{"compound": "amorphous InGaZnO4", "system": "O atom (neighbours Zn at 1.89 Å (which has 3 O), In at 2.04 Å (6 O), In at 2.13 Å (5 O); 3.41 Å from the defect) at an O vacancy holding one H (charge 0; as H on metal; the missing O was bonded to 1 In, 1 Ga and 1 Zn; nearest metals In at 1.9 Å, Zn at 2.0 Å, Ga at 2.3 Å, In at 2.8 Å and In at 3.5 Å)", "method": "HSE06 on r2SCAN geometries", "remark": "not checked against measurements; a learned potential made the glass; it may ionize in a larger cell; this form is never the stable one in HSE06", "isotropic ¹⁷O hyperfine coupling [MHz]": -58.5, "principal ¹⁷O hyperfine value (smallest in size) [MHz]": -50.6, "principal ¹⁷O hyperfine value (middle in size) [MHz]": -51.3, "principal ¹⁷O hyperfine value (largest in size) [MHz]": -73.7}